Simulation summary

bare W(110), bis(ethylbenzene)molybdenum adsorbed on a full inhibitor layer of trimethoxy(propyl)silane (bound by Si(nPr)(OMe)3 → SiC5H13O2* + CH2O* + ½ H2; 2.0 per nm²), less one molecule per cell,, 1.48 nm² cell
functional: r2SCAN+rVV10
remark: the reference layer relaxed to a lower form
shortest C–W distance between the molecule and the surface (C in the molecule, W in the surface): 2.19 Å
shortest Mo–W distance between the molecule and the surface (Mo in the molecule, W in the surface): 2.79 Å
precursor Mo height above the top non-hydrogen atom of the undisturbed layer: -2.7 Å
net Bader charge of the adsorbed molecule: -1.57 e